Simulation summary

- Zn8TeSe7 (P-4m2, #115): HSE06 hybrid DFT theoretical E_g (with SOC) 2.06 eV